DFT results

Task: estimate the SevenNet-0 (machine-learned potential) result for the neutral Sr vacancy (site 1 of 2) in Sr3TaGa2O9 [P-3m1, No. 164] (pure-element reservoirs, 30-atom supercell).
Answer: E_f 8.65 eV

Q: What does r2SCAN give for neutral antisite Sc on the Mn sublattice in ScMnAl [Imma, No. 74] (pure-element reservoirs, 36-atom supercell) (remark: doubtful: the cells may be in different spin or electronic states, so their differences needn't come from the stated change)?
A: The E_f is -3.75 eV.

Q: What does r2SCAN give for neutral antisite Mg on the Sn sublattice (site 3 of 4) in a sheet of MgSn4ZnO6 (pure-element reservoirs, 36-atom supercell)?
A: The E_f is -2.31 eV.

Q: What does N12 give for the neutral vacancy (site 2 of 2) in Mn [P6_3/mmc, No. 194] (pure-element reservoirs, 36-atom supercell) (remark: doubtful: it includes the strain energy of another functional's geometry)?
A: The E_f is 2.62 eV.

Task: estimate the HSE06 result for the neutral Cu interstitial in Al2NP [P-4m2, No. 115] (pure-element reservoirs, 32-atom supercell) (remark: doubtful: it includes the strain energy of another functional's geometry).
Answer: E_f 1.35 eV

Q: What does PBEsol give for the neutral Fe vacancy in Fe2Co5Si [Pbam, No. 55] (pure-element reservoirs, 32-atom supercell)?
A: The E_f is 2.09 eV.

Task: estimate the r2SCAN result for the neutral H vacancy in Rb2ZnAsH [P2_1/m, No. 11] (pure-element reservoirs, 30-atom supercell).
Answer: E_f 0.99 eV

Q: What does LDA give for neutral antisite Al on the Cu sublattice (site 4 of 4) in Cu4Ga3AlSe8 [P1, No. 1] (pure-element reservoirs, 32-atom supercell) (remark: doubtful: it includes the strain energy of another functional's geometry)?
A: The E_f is 1.20 eV.

Q: What does r2SCAN give for a neutral P vacancy (site 4 of 4) in GaAl5P4As2 [P3m1] (36-atom cell, from the pure elements)?
A: The E_f is 4.65 eV.

Q: What does HSE06 give for the neutral Te vacancy (site 3 of 4) in NbW3Se4Te4 [P3m1, No. 156] (pure-element reservoirs, 36-atom supercell) (remark: doubtful: it includes the strain energy of another functional's geometry)?
A: The E_f is 1.57 eV.

Task: estimate the r2SCAN result for neutral antisite As on the P sublattice (site 1 of 2) in Al4P3As [Pmm2, No. 25] (pure-element reservoirs, 32-atom supercell).
Answer: E_f 0.25 eV

Q: What does PBEsol give for the neutral N vacancy (site 3 of 3) in WMo5N3 [P3m1, No. 156] (pure-element reservoirs, 36-atom supercell)?
A: The E_f is 1.45 eV.

Task: estimate the r2SCAN result for the neutral N vacancy (next to 2 Sc and 4 Zr) in Sc3Zr5N8 [R-3m, No. 166] (pure-element reservoirs, 32-atom supercell).
Answer: E_f 3.92 eV

Q: What does r2SCAN give for neutral antisite Rh on the Ga sublattice in Y2RhGa6 [P-3, No. 147] (pure-element reservoirs, 27-atom supercell)?
A: The E_f is -0.68 eV.

Q: What does PBEsol give for neutral antisite Ta on the Nb sublattice in Ta2NbN3 [Amm2, No. 38] (pure-element reservoirs, 30-atom supercell)?
A: The E_f is 0.04 eV.

Task: estimate the AM05 result for the neutral Pb vacancy (site 3 of 4) in Pb7SnSe8 [P-1, No. 2] (pure-element reservoirs, 32-atom supercell) (remark: doubtful: it includes the strain energy of another functional's geometry).
Answer: E_f 1.84 eV

Task: estimate the PBEsol result for the neutral Th vacancy (4-fold site) in Th3N4 [R-3m, No. 166] (28-atom simulation cell, N-rich chemical potentials).
Answer: E_f 6.92 eV

Q: What does PET-OMat-S (machine-learned potential) give for the neutral Ba vacancy (14-fold site) in Ba3InSe4Cl [I4/mcm, No. 140] (pure-element reservoirs, 36-atom supercell)?
A: The E_f is 6.11 eV.

Q: What does vdW-DF3-opt2 give for neutral antisite La on the Zn sublattice (site 1 of 2) in La4Zn3Bi8 [Fmm2, No. 42] (pure-element reservoirs, 30-atom supercell) (remark: doubtful: it includes the strain energy of another functional's geometry)?
A: The E_f is 0.93 eV.

Q: What does r2SCAN give for the neutral Cu vacancy (site 4 of 5) in AuCu7Sn8 [P2/m, No. 10] (pure-element reservoirs, 32-atom supercell)?
A: The E_f is 0.53 eV.

Task: estimate the r2SCAN+D3(BJ)-ATM+SOC result for the neutral Se vacancy (site 1 of 3) in HfPt2S3Se3 [P3m1, No. 156] (pure-element reservoirs, 36-atom supercell).
Answer: E_f 2.26 eV

Q: What does MS1 give for a neutral Pd-on-P antisite in YPd4P2 [P42/mnm] (28-atom cell, from the pure elements) (remark: doubtful: it includes the strain energy of another functional's geometry)?
A: The E_f is 1.44 eV.

Q: What does PBEsol give for the neutral Te vacancy (site 1 of 2) in Ge4SSeTe2 [R3m, No. 160] (pure-element reservoirs, 32-atom supercell) (remark: doubtful)?
A: The E_f is 2.21 eV.

Task: estimate the PET-OMat-S (machine-learned potential) result for neutral antisite Pd on the Al sublattice in Pt2PdAl [P4/mbm, No. 127] (pure-element reservoirs, 32-atom supercell).
Answer: E_f 3.10 eV

Q: What does HSE06 give for a neutral Sb-on-In antisite (site 1 of 5) in In5Al2P4Sb3 [Cm] (42-atom cell, from the pure elements) (remark: doubtful: it includes the strain energy of another functional's geometry)?
A: The E_f is 1.70 eV.

Task: estimate the r2SCAN result for a neutral native Ca interstitial in Ca2SnBiO6 [R3, No. 146] (pure-element reservoirs, 30-atom supercell) (remark: doubtful).
Answer: E_f -3.17 eV

Task: estimate the r2SCAN result for a neutral Co vacancy in MnIr2Co [P4/mmm] (32-atom cell, from the pure elements).
Answer: E_f 1.68 eV

Q: What does MACE-MPA-0 (machine-learned potential) give for a neutral Zn-on-Ge antisite (site 3 of 3) in Ca2Zn3GaGe4 [P-4m2] (30-atom cell, from the pure elements)?
A: The E_f is 0.12 eV.

Task: estimate the PET-OMat-S (machine-learned potential) result for the neutral Li interstitial in CaB2H8 [P4_2/m, No. 84] (pure-element reservoirs, 44-atom supercell).
Answer: E_f -0.49 eV

Q: What does PET-OMat-S (machine-learned potential) give for the neutral Si vacancy (site 3 of 9) in SnGe4Si9 [R3m, No. 160] (pure-element reservoirs, 42-atom supercell)?
A: The E_f is 3.47 eV.

Q: What does PBEsol give for the neutral Ti vacancy (site 3 of 3) in H2Ti6O13 [C2/m, No. 12] (pure-element reservoirs, 42-atom supercell) (remark: doubtful: two programs disagree under PBEsol)?
A: The E_f is 12.64 eV.

Q: What does PET-OMat-S (machine-learned potential) give for the neutral Zn vacancy (next to 3 Cu and 5 Zn) in La3Cu4Zn7 [C2/m, No. 12] (pure-element reservoirs, 28-atom supercell)?
A: The E_f is 1.14 eV.